[r2SCAN+rVV10//rev-vdW-DF2] surface reaction CHNH2_ads → CNH2_ads + H_ads on single-crystal Ru(0001) (remark: not checked against measurements): ΔrE for separately adsorbed species = -0.74 eV
[HSE06 on r2SCAN+rVV10 geometries] ZrO2 + 6.25 at.% Al (cation basis), orthorhombic Pbca, antipolar, with 1.56% of O sites empty to balance the dopant charge, film constrained in plane to the (001) net of the polar phase, biaxially strained by -2%, own lowest-energy orientation, alloy modeled by one Zr30Al2O63 SQS (remark: not checked against measurements): computed E_gap (counting any defect levels) = 5.24 eV
[TASK] an O vacancy near the interface of HfO2 on Si(001), 1.0 Å into the amorphous HfO2 from interface 2, the lower (001) face of Si against HfO2, at a site bonded to 1 Hf + 1 Si (remark: one site in one model; one charge is only metastable; a lower structure may be missing; the same calculation in HSE06 missed its lab check): thermodynamic transition level ε(+2/+1) relative to the Si valence band maximum = -0.36 eV
[transition-state theory on rev-vdW-DF2//r2SCAN+rVV10] bare W(110), reaction Mo(CO)6 → Mo(CO)5* + CO* at a full inhibitor layer of (dimethylamino)trimethylsilane (bound by SiMe3(NMe2) → SiC5H14N* + ½ H2; 2.0 per nm²), less one molecule per cell,, 1.48 nm² cell, gas at 10 Pa (remark: not checked against measurements; an upper limit; other bonds change too; with estimated vibrations): log10(r_net / s⁻¹) per site at 150 °C, competing reactions neglected = 4.2, log10(r_net / s⁻¹) per site at 250 °C, competing reactions neglected = 4.2, log10(r_net / s⁻¹) per site at 350 °C, competing reactions neglected = 4.1
[CCSD(T)-corrected RPA+rSE//r2SCAN+rVV10] EtOH adsorbed on Si(100)-(2×1), with one OH and one H on each dimer, and every OH on the same side of the row, coverage 0.85 per nm², intact (remark: not checked against measurements): adsorption energy, negative when adsorption is favourable = -0.75 eV
[r2SCAN+rVV10] bulk monoclinic (P21/c) Hf0.5Zr0.5O2, ordered alloy, clamped to the polar phase's lattice in its (001) plane, twofold axis a along the polar phase's long axis (remark: not checked against measurements): energy relative to the polar phase at that lattice = -34 meV per formula unit
[optB88-vdW//r2SCAN+rVV10] clean Mo(110) surface, reaction C6H9* + H2 → hexyne + H* at a full inhibitor layer of 3-hexyne (bound by hexyne → C6H9* + ½ H2; 3.3 per nm²), supercell area of 1.54 nm² (remark: r2SCAN+rVV10 missed its lab check on layers' densities and losses; the reference surface relaxed to a lower form): energy of the adsorbed products relative to the separated reactants = -1.00 eV, reaction energy including product desorption, relative to the separated reactants = 1.59 eV, reaction energy for desorption of the gaseous product = 2.59 eV
[B2GP-PLYP-D3(BJ)//ωB97X-D3(BJ)] electron-impact ion-pair formation from gas-phase SiCl2 giving SiCl⁺ and Cl⁻ (remark: not checked against measurements): thermochemical threshold at 0 K = 8.15 eV
[GGA-PBEsol] α-cristobalite SiO2(101) surface with 4.9 single silanol groups per nm², band of the skeletal bend at N bonded to two C and Mo (mixed with the skeletal bend at Mo bonded to three N and O; one mode per cell) at the reacting site after the step O-H* + Mo(NtBu)2(NMe2)2 → O-Mo(NtBu)2(NMe2)* + HNMe2, simulation cell of 1.6 nm² (remark: not checked against measurements; the product may have lower forms): infrared band strength per cell for out-of-plane polarisation = 0.5 km/mol
[LDA on PBEsol geometries] Zr2Si (I4/mcm), randomly placed Si vacancies, 6.2 per 100 lattice sites, or 19% of the Si sites: N(EF) = 0.62 states/(eV atom)
[HSE06 hybrid DFT] 4H-SiC (P63mc), Ni_i defect, global-minimum configuration found for each charge state (remark: not checked against measurements): relaxation volume for q = +1, EF at the VBM = 9.4 Å^3, relaxation volume of the defect with charge +1, electron chemical potential at the CBM = 9.8 Å^3, sensitivity of the defect formation energy to biaxial tensile strain in the (001) plane, charge state +1, electron chemical potential at the VBM = -282 meV/%, rate of change of the formation energy with uniaxial-stress tensile strain along [100], q = +1, Fermi energy at the valence band edge, lowest value over orientations = -116 meV/%, strain coefficient of the formation energy (tension positive) for uniaxial loading along [100] with free lateral relaxation, most positive over orientations, charge +1, Fermi level at EV = -102 meV/%
[optB88-vdW on rev-vdW-DF2 geometries] bare Cu(111), ordered monolayer of the alkyne C14H26 (R-C≡CH → RCC* + ½ H2, R = dodecyl), 3.64 molecules per nm², 1 per cell (remark: not checked against measurements; noisy by about 0.05 eV): φ (uncoated substrate) = 5.08 eV
[DD-RSH-CAM] α-AlF3 (R-3c), Mo_i defect (remark: a lower state may be missing; less sure for a partly filled d or f shell; the host's gap may be too wide; this method missed its lab check): transition level ε(+2/+3) measured from the VBM = 7.70 eV, transition level ε(+2/+3) measured down from the CBM = 7.81 eV, transition level ε(+1/+2) measured from the VBM = 9.73 eV, transition level ε(+1/+2) measured down from the CBM = 5.78 eV, transition level ε(0/+1) measured from the VBM = 10.68 eV, donor ionization energy (0/+1) = 4.84 eV
[ωB97M-V/C-PCM//B3LYP-D4] the aqueous cleavage of the Si-O bond of Si(OH)3-OPO(OH)2 (a cluster model of phosphosilicate glass) by OH⁻, 3 further explicit waters, etchant at 1 mol/L, associative path (remark: this method missed its lab check; the change with temperature is unreliable): decadic logarithm of the Eyring–Polanyi rate per bond in s⁻¹ at 80 °C with etchant at 1 mol dm⁻³ = 6.0
[LAK on r2SCAN geometries] amorphous indium gallium zinc oxide with an atomic ratio of In:Ga:Zn = 1:3:2, Ga atom (neighbours O at 1.80, 1.85, 1.85 and 1.88 Å; nearest metal In at 3.03 Å; 2.51 Å from the defect) at interstitial H (charge 0; as H on metal; nearest metals Zn at 1.6 Å, Ga at 2.5 Å, Zn at 2.8 Å, Ga at 3.0 Å and In at 3.2 Å) (remark: a learned potential made the glass; the structure isn't a minimum in HSE06; the isotropic part lacks core polarization; this form is never the stable one in HSE06): a_iso for ⁶⁹Ga = -22.1 MHz, principal ⁶⁹Ga hyperfine coupling constant of smallest magnitude = -21.4 MHz, intermediate-magnitude principal component of the gallium-69 hyperfine interaction = -22.3 MHz, principal value of A(⁶⁹Ga) with the largest magnitude = -22.5 MHz
[ωB97M-V/SMD//B3LYP-D4] Si–C bond scission in SiF3-CH3, a molecular model of low-k organosilicate glass, via acidic hydrolysis with H3O⁺ in water, no further explicit waters, etchant at 1 mol/L, direct path with no adduct (remark: this method missed its lab check; with so few waters the separated reactants lie too high, so the etchant seems too reactive): Gibbs free energy barrier at 25 °C (largest rise from the reactants or any preceding minimum) = 188.6 kJ mol⁻¹, decadic logarithm of the Eyring–Polanyi rate per bond in s⁻¹ at 25 °C with etchant at 1 mol dm⁻³ = -20.2, common logarithm of the per-bond second-order rate constant k2 in L mol⁻¹ s⁻¹ (Eyring theory, 25 °C, infinite dilution) = -20.2
[a collision-limit estimate on ωB97M(2)//PBE0-D3(BJ)] the gas-phase reaction [BaCl2]2 → 2 BaCl2 (remark: not checked against measurements): common logarithm of an upper bound on the high-pressure-limit rate constant in s⁻¹ at 200 °C = -7.3, common logarithm of an upper bound on the high-pressure-limit rate constant in s⁻¹ at 300 °C = -2.8, common logarithm of an upper bound on the high-pressure-limit rate constant in s⁻¹ at 400 °C = 0.4
[ωB97M-V/SMD//B3LYP-D4] Si-O bond breaking by HF2⁻(aq) in SiO2 modeled as a Si(OH)F2-OSiH3 cluster, 1 further explicit water, etchant at 1 mol/L, associative path (remark: this method missed its lab check; with so few waters the separated reactants lie too high, so the etchant seems too reactive): Gibbs free energy barrier at 25 °C (largest rise from the reactants or any preceding minimum) = 39.8 kJ mol⁻¹, decadic logarithm of the Eyring–Polanyi rate per bond in s⁻¹ at 25 °C with etchant at 1 mol dm⁻³ = 5.8, common logarithm of the per-bond second-order rate constant k2 in L mol⁻¹ s⁻¹ (Eyring theory, 25 °C, infinite dilution) = 7.6
[ωB97M-V/C-PCM//B3LYP-D4] the aqueous cleavage of the Ge-H bond of GeH(GeH3)2-H (a cluster model of germanium) by F⁻, 4 further explicit waters, etchant at 1 mol/L, direct path with no adduct (remark: this method missed its lab check; the change with temperature is unreliable; ωB97M-V's barriers for Ge and SiGe are far above those from measured etch rates): decadic logarithm of the Eyring–Polanyi rate per bond in s⁻¹ at 80 °C with etchant at 1 mol dm⁻³ = -13.7
[DFT-LDA] Ca-substituted polar orthorhombic ZrO2 with Ca on 3.12% of cation sites and 1.56% of the O sites vacant to compensate it, (001)-oriented film, ε = -2% (biaxial), one Zr31CaO63 special quasirandom structure, monodomain, x1 along the long cell axis, x3 along P referenced to fluorite (remark: not checked against measurements; functionals disagree widely): out-of-plane d33,f of a substrate-clamped film = -2.67 pm/V
[PBEsol on rescaled r2SCAN geometries] TaC (Fm-3m), N_i defect, N absorbed from N2 gas into its preferred site, coordinated to 1 C (remark: not checked against measurements): E_sol (no ZPE) = 3.89 eV, energy of dissolution (r2SCAN ZPVE included) = 3.95 eV
[HSE06-D3(BJ)//r2SCAN+rVV10] sixfold-coordinated site on GaF3(01-12), reaction Ga(CH3)2* + F* + Al(CH3)3(g) → Ga(CH3)3* + AlF(CH3)2(g) at a top Ga atom (originally bonded to 6 F), cell area 2.01 nm² (remark: not checked against measurements; a state may be metastable): ΔE of ligand uptake = -0.45 eV
[scalar-relativistic LDA] an isolated pair of neutral H and P atoms, lowest electronic state found, classical scattering by the repulsive part of the potential, by centre-of-mass energy (remark: not checked against measurements): cross section for momentum transfer at an energy of 100 eV = 0.723 Å², cross section for momentum transfer at an energy of 300 eV = 0.267 Å², cross section for momentum transfer at an energy of 1000 eV = 0.0735 Å², cross section for momentum transfer at an energy of 3000 eV = 0.0186 Å²
[r2SCAN + T-matrix and Boltzmann transport] tetragonal GeO2, C_O defect, neutral defects, 1 × 10²⁰ cm⁻³, directionally averaged (remark: this method missed its lab check; the change in the bonds probably reaches beyond the atoms calculated): thermal conductivity (lattice part, 200 K) = 75.5 W/(m·K), thermal conductivity (lattice part, 400 K) = 33.4 W/(m·K), thermal conductivity (lattice part, 600 K) = 21.5 W/(m·K)